Computed values

| crystal | symmetry | system | method | result |
|---|---|---|---|---|
| Ba2Hf7O16 | R-3 | - | DFT (r2SCAN) | incompressibility 197 GPa |
| orthorhombic ReTiHf | Imma, orthorhombic | (100) slab | DFT (r2SCAN) | work function 3.84 eV |
| monoclinic Ni₃Fe₂ | C2/m, monoclinic | - | r²SCAN+rVV10 | volume per atom 11.0 A^3/atom |
| triclinic Nb₅Ta₄Ti₂ | P1̄, triclinic | - | r²SCAN+rVV10 | net magnetic moment μ 0.00 μ_B/atom |